Simulation summary

With binary-encounter-Bethe (BEB) theory on Hartree-Fock orbitals with an ωB97M-V threshold, we obtain for gaseous Mg(SiH3)Cl (name: chloro(silyl)magnesium) (remark: not checked against measurements) a total electron-impact ionization cross section at 10 eV of 0.0554 Å², a total electron-impact ionization cross section at 12 eV of 0.551 Å², a total electron-impact ionization cross section at 15 eV of 2.38 Å², a total electron-impact ionization cross section at 20 eV of 5.25 Å², a total electron-impact ionization cross section at 30 eV of 8.61 Å² and a total electron-impact ionization cross section at 50 eV of 10.6 Å².
With HSE06 on r2SCAN geometries, we obtain for an O atom (bonded to 3 In and 1 Ga; 2.52 Å from the defect) at an O vacancy holding one H (charge -1; as H on metal; the missing O was bonded to 1 In and 2 Ga; nearest metals Ga at 2.0 Å, In at 2.1 Å, Ga at 2.2 Å, Ga at 2.6 Å and Ga at 3.4 Å) in non-crystalline In–Ga–Zn oxide with [In]:[Ga]:[Zn] = 2:3:1 (remark: such values missed their lab check; a learned potential made the glass; it may ionize in a larger cell; metals trap two of the electrons, and in HSE06 such forms are almost never as stable as charge +1; the sign means little, as η is near 1) a quadrupole coupling C_Q of ¹⁷O of 3.60 MHz.
Calculations on a surface O atom (bonded to 2 Hf, and to Al of the adsorbate; 0.7 Å below the adsorbate-free surface's top heavy atom) beside the adsorbed product of the step O-H* + AlEt3 → O-AlEt2* + C2H6 on hydroxylated monoclinic HfO2(-111), with 2.3 terminal OH and 2.3 bridging OH per nm² (coverage 0.76 per nm²) with PBEsol ΔSCF on r2SCAN+rVV10 geometries (remark: its lab check passed, but had no case like this; the product may have lower forms) yield a core-level O 1s binding energy (from the vacuum level of the adsorbate-free surface, calibrated to one measured line) of 535.26 eV and a core-level O 1s binding-energy shift (relative to the substrate's own line) of -0.09 eV.
Calculations on an O atom (bonded to 2 In and 2 Zn; 3.99 Å from the defect) at an O vacancy holding one H (charge +1; as H on metal; the missing O was bonded to 2 In, 1 Ga and 1 Zn; nearest metals In at 2.1 Å, In at 2.3 Å, Ga at 2.3 Å, Zn at 3.0 Å and Zn at 3.4 Å) in amorphous In-Ga-Zn oxide (In:Ga:Zn = 2:1:3) with LAK on r2SCAN geometries (remark: such values missed their lab check; a learned potential made the glass) yield a quadrupole coupling C_Q of ¹⁷O of 3.06 MHz.
Calculations on the aqueous equilibrium [Co(CH2N5)(H2O)5]⁺ ⇌ [Co(CH2N5)(OH)(H2O)3] + H2O + H⁺ (ligand, in any protonation state: 5-aminotetrazolate) with PBE0-D3(BJ)/SMD//B3LYP-D4 with no outer waters and a literature proton hydration energy (remark: the same calculation in ωB97M-V/SMD missed its lab check; the method's mean absolute error on like measurements is 4.1 log units) yield a pKa at 25 °C of 10.7.
With ωB97X-D3(BJ), we obtain for gaseous CH3C(O)CHC(CH3)OSiH2SiH3 a dipole moment of 3.68 D.
Calculations on solid Ga(C10H18N3)H2 (C10H18N3 has SMILES CN(C)Cc1ccc(CN(C)C)[n-]1) (molecular crystal, space group P21/c, 4 formula units per primitive cell, hypothetical packing copied from the Al analogue) with r2SCAN+rVV10//rev-vdW-DF2 (remark: the same calculation in rev-vdW-DF2 missed its lab check on differences between like compounds) yield a static sublimation energy (no vibrations) of 100.2 kJ/mol and a sublimation enthalpy at 298 K (estimated as the static energy minus 2RT) of 95.3 kJ/mol.
With rev-vdW-DF2, we obtain for the band of the bend of OH bonded to two Al (mixed with the bend of OH bonded to two Al and Hf; the 2nd highest in wavenumber of 4 such; 2 modes per cell) at the reacting site after the step O-H* + O-HfCl3* → (O)2HfCl2* + HCl (earlier: HfCl4 binds at O-H and loses Cl as HCl) on hydroxylated (0001) surface of α-Al2O3 at a bridging OH coverage of 15.3 nm⁻² (1.4 nm² cell) (remark: such values missed their lab check in r2SCAN+rVV10; the product may have lower forms) a harmonic wavenumber (intensity-weighted mean) of 912 cm-1.
With r²SCAN, we obtain for an O atom (bonded to 1 In, 1 Ga and 2 Zn; 2.51 Å from the defect) at an O vacancy holding two H (charge +2; as one H on metal and a hydroxyl; the missing O was bonded to 2 In, 1 Ga and 1 Zn; nearest metals Ga at 1.7 Å, Zn at 2.0 Å, In at 2.6 Å, In at 2.9 Å and Ga at 3.1 Å) in reduced-density amorphous InGaZnO4 (ρ = 5.53 g cm⁻³) (remark: not checked against measurements; a learned potential made the glass; without the cell's charged background, about 0.2 eV higher per unit of positive charge; with the core hole its sign may differ) an initial-state O 1s binding-energy shift (relative to its element's mean in the defect-free film) of 0.32 eV and an initial-state O 1s binding-energy shift (relative to the same atom without the defect) of 0.25 eV.
With scalar-relativistic r2SCAN, we obtain for the Zr + Sb system (two neutral atoms in free space) (lowest electronic state found, positive if the Sb end is positive) a dipole moment (0.35 Å apart) of -3.03 D, a dipole moment (0.4 Å apart) of 0.83 D, a dipole moment (0.45 Å apart) of -0.96 D, a dipole moment (0.5 Å apart) of -3.78 D, a dipole moment (0.6 Å apart) of -4.09 D and a dipole moment (0.7 Å apart) of -4.42 D.
Calculations on the reaction NH2* + tBuCOOH → O2CtBu* + NH3 (tBuCOOH = pivalic acid) on a-Si3N4 slab terminated by NH2 (4.3 nm⁻²) and NH (4.3 nm⁻²) (1.16 nm² cell, gas at 10 Pa) with transition-state theory on ωB97M-V//r2SCAN+rVV10 (remark: r2SCAN+rVV10 missed its lab check on sticking probabilities; its edge-sharing tetrahedra may be unusually reactive; one patch of a glass that a learned potential made; the slab has a lower form) yield a Arrhenius activation energy of the reaction from the adsorbed state (250 °C) of 0.78 eV, a log10 of the rate constant of the reaction from the adsorbed state in s⁻¹ (250 °C) of 5.6, a log10 of the reverse rate constant in s⁻¹ (250 °C) of 5.8 and a log10 of the reaction probability per collision (250 °C) of -3.1.
With GGA-PBEsol, we obtain for adsorbed Ag cluster of size n = 5 on Si(111) whose top Si atoms each carry one H (lowest form found, unreacted with the surface) (remark: the same calculation in r2SCAN+rVV10 missed its lab check; the flat form isn't level) a binding energy per atom against isolated adatoms (positive if bound) of 0.83 eV, an energy per atom relative to the bulk metal of 1.32 eV, a binding energy per atom against free atoms (positive if bound) of 1.76 eV and an energy to split into adsorbed clusters of 3 and 2 atoms of 1.29 eV.